Computed values

[PBEsol] FeSi2 (Cmce): longitudinal sound speed cl = 8.61 km s⁻¹, transverse sound speed cT = 5.19 km s⁻¹, T_Debye = 742 K; vs measured: Debye temperature = 640 K (β)
[revPBE] Mo2BC (Cmcm, No. 63): longitudinal sound speed cl = 8.07 km s⁻¹, transverse sound speed cT = 4.64 km s⁻¹, T_Debye = 699 K; vs measured: Debye temperature = 529 K (orthorhombic, calorimetric, counted per Mo atom only)